{"formula": "SiH₂OH* dissociation into SiH₂* and OH* on Ru(101̄5)", "xc": "harmonic transition-state theory on rev-vdW-DF2", "remark": "this method missed its lab check on barriers; the barrier may be far too high, as the path may not begin at the reactant's lowest pose", "log10 of the reverse reaction rate per site in s⁻¹ at unit coverages and 300 °C": 3.0}